First-principles data

According to RPBE ΔSCF on r2SCAN+rVV10 geometries, a C atom (in CH3Al; bonded to 3 H and Al) of reacted AlHMe2 (split into CH3Al (on Ir), H (on Ir) and CH3 (on Ir)) on bare Ir(111) slab (adsorbate coverage of 0.98 per nm²) (remark: not checked against measurements; other products may be lower) has a core-level C 1s binding-energy shift (relative to C bonded to 3 H and Al in gaseous AlHMe2, after adding the adsorbate-free surface's work function) of -0.95 eV. According to ωB97M-V//ωB97X-D3(BJ), gaseous RhCl4 (name: rhodium tetrachloride) (remark: spin-contaminated) has an energy change on structural relaxation of the cation after vertical ionization of -0.47 eV. According to LAK on r2SCAN geometries, an O atom (neighbours Ga at 1.82 Å (which has 4 O), In at 2.08 Å (4 O), In at 2.18 Å (6 O); 2.75 Å from the defect) at an O vacancy (charge +1; the missing O was bonded to 1 In, 1 Ga and 1 Zn; nearest metals In at 1.8 Å, Zn at 2.1 Å, Ga at 2.8 Å, In at 3.0 Å and Ga at 3.3 Å) in low-density a-InGaZnO4 (ρ = 5.24 g/cm³) (remark: a learned potential made the glass; this form is never the stable one in HSE06) has a spin-up minus spin-down s-electron count in the atomic PAW sphere of 0.006 electrons and an α minus β p-electron population in the atom's PAW sphere of 0.062 electrons. According to r2SCAN, a complex of an oxygen vacancy and substitutional nitrogen on the oxygen site (V_O–N_O) in cuprite (Cu2O) (charge -1, atom: N with 4 Cu at 1.81 Å, part of the defect) (remark: the vacancy's electrons may be shared out unevenly) has a N Bader charge q (ground state) of -1.16 e. According to HSE06-D3(BJ)//r2SCAN+rVV10, the reaction O-H* + MoO2Cl2 → O-MoOCl2(OH)* at a full inhibitor layer of trimethoxy(propyl)silane (bound by Si(nPr)(OMe)3 + H* → SiC5H13O2* + CH4O; 1.6 per nm²) on amorphous Ta2O5 with 4.7 OH per nm² (1.27 nm² cell) (remark: not checked against measurements; one patch of a glass that a learned potential made; the slab has a lower form) has a transition-state energy relative to the separated reactants of 0.29 eV, an Ea from the adsorbed state of 1.38 eV, an inhibitor-induced shift in transition-state energy (inhibited minus uninhibited surface, each at its best site) of 2.03 eV and a reaction energy from the separated reactants to the adsorbed products of -1.12 eV. According to LDA on r2SCAN geometries, 1/2[1-10](111) slip in cubic AlAs (F-43m, No. 216) (shuffle-set slip) (remark: not checked against measurements) has a γus (normal relaxation only) of 1064 mJ/m². According to ωB97M-V//r2SCAN+rVV10, the reaction H2(g) + Cl* → H* + HCl(g) (exchange with a surface group; the two bonds swap partners) at a surface Si atom on Cl-covered Si(001)-2×1, strained by −3.0% in its plane (2.22 nm² cell) (remark: not checked against measurements) has a reactant adsorption energy (negative if bound) of -0.04 eV, an E(separated products) − E(separated reactants) of 0.70 eV, a product-complex energy relative to the separated reactants (products adsorbed, not yet desorbed) of 0.54 eV and an energy needed to release the adsorbed product into the gas phase of 0.16 eV. At the DLPNO-CCSD(T)/CBS//B3LYP-D4 plus ωB97M-V/SMD solvation level, the scission of the Si-N bond of Si(NH2)2F-NHSiH3 (a Si3N4 model cluster) by OH⁻ in aqueous solution (no further explicit waters, etchant at 1 mol/L, associative path) (remark: this method missed its lab check; the change with temperature is unreliable; with so few waters the separated reactants lie too high, so the etchant seems too reactive; ωB97M-V's Si-N barriers are far below those from measured etch rates) shows a log10 of the pseudo-first-order Eyring rate constant per bond in s⁻¹ at 80 °C and 1 mol/L etchant of 2.1. At the rev-vdW-DF2 level, CH2OH* → CHOH* + H* on Ru(10-15) (remark: not checked against measurements) shows a reaction energy at infinite separation of the adsorbed species of -0.15 eV. At the LAK + Landauer transport level, the fcc Ir(111) / about 5 Å of melt-quenched TiN / fcc Ir(111) junction (the lowest in energy of 3 small samples, listed from the bottom up, close-packed rows parallel, the two leads aligned) (remark: the same calculation in r2SCAN missed its lab check on sharp joins of pure metals; a learned potential made the glass; the film has reacted with the leads) shows an AR of 3.75 fΩ m², a mean electron reflection probability of 87.5 % and a Landauer conductance divided by cross-sectional area of 0.2334 ×10¹⁵ S/m². At the ωB97M-V//PBE0-D3(BJ) level, the gas-phase reaction ZrCl3(dmp) → ZrCl3 + dmp (dmp: 3-dimethylaminopropyl) (remark: not checked against measurements) shows a bond dissociation enthalpy, ΔH_298 of 367.6 kJ/mol, a reaction Gibbs energy, ΔrG, at T = 298 K and p = 1 bar of 303 kJ/mol, a reaction Gibbs energy, ΔrG, at T = 500 K and p = 1 bar of 259 kJ/mol and a reaction Gibbs energy, ΔrG, at T = 700 K and p = 1 bar of 217 kJ/mol. At the r2SCAN level, a-In-Ga-Sn-O with an In:Ga:Sn atomic ratio of 4:1:1 (remark: a learned potential made the glass; not checked against measurements) shows a share of In atoms that are 4-coordinate of 2 %, a share of In atoms that are 5-coordinate of 38 %, a share of In atoms that are 6-coordinate of 56 % and a share of In atoms that are 7-coordinate of 4 %. According to r2SCAN on HSE06 geometries, platinum at an interstitial site (Pt_i) in beta-Si3N4 (charge +1, spin 1/2, about Ci symmetry, nucleus: Si with 4 N at 1.71 to 1.77 Å, 2.82 Å from the atom with the most spin, mean of 2 alike) (remark: the isotropic part lacks core polarization) has an isotropic part of the ²⁹Si hyperfine tensor of 1.54 MHz and a ²⁹Si anisotropic hyperfine parameter b (with A∥ = a + 2b) of -0.56 MHz. At the CCSD(T)//ωB97X-D3(BJ) level, dissociative electron capture by gaseous WHF4 to give WF4⁻ and atomic hydrogen (remark: not checked against measurements) shows a thermochemical threshold at 0 K of 0.21 eV. At the r2SCAN level, an In atom (neighbours O at 2.13, 2.15, 2.16, 2.18, 2.37 and 2.39 Å; nearest metal Zn at 3.19 Å; 4.53 Å from the defect) at interstitial H (charge 0; as H on metal; nearest metals Zn at 1.8 Å, In at 2.0 Å, Zn at 3.1 Å, In at 3.1 Å and Zn at 3.1 Å) in amorphous indium gallium zinc oxide with an atomic ratio of In:Ga:Zn = 4:2:3 (remark: a learned potential made the glass; the structure isn't a minimum in HSE06; this method's Ga and In couplings were 30 to 70% too small in two measured radicals; the isotropic part lacks core polarization; this form is never the stable one in HSE06) shows a Fermi contact term for ¹¹⁵In of -92.0 MHz, a weakest principal hyperfine coupling to the indium-115 nucleus of -89.0 MHz, a principal value of A(¹¹⁵In) with the second-largest magnitude of -93.0 MHz and a ¹¹⁵In HFCC (largest-magnitude principal component) of -94.0 MHz. At the r2SCAN-D4//ωB97X-D3(BJ) level, the gas-phase ion-pair formation e⁻ + RhMeF → RhF⁻ + CH3⁺ + e⁻ (remark: not checked against measurements; a ground state's spin is unsure; an electronic state is unsure) shows a thermochemical threshold at 0 K of 11.00 eV.